Calculated properties

CsRbLi4Cl6 (C2/m) (-0.5% biaxial strain in the (001) plane) was studied in SevenNet-l3i5 (machine-learned potential), where its energy relative to the unstrained structure equals 0.175 meV atom⁻¹ and its ⟨σ∥⟩ (tension positive) equals -0.230 GPa. ω-Nb (P6/mmm) was studied in DFT-r2SCAN, where its ⟨vF⟩ equals 4.925 10⁵ m/s. Within PW91, WV (Pm-3m) (remark: doubtful: it includes the strain energy of another functional's geometry) is found to have a total energy with respect to the Cmmm structure of -11.24 meV atom⁻¹. Within MACE-MPA-0 (machine-learned potential), Ga3InAl2As6 (P31m) ((0001) plane strained biaxially by -0.8%) is found to have a lowest q = 0 optical phonon frequency ν_opt (minus sign if imaginary) of 59.59 cm-1.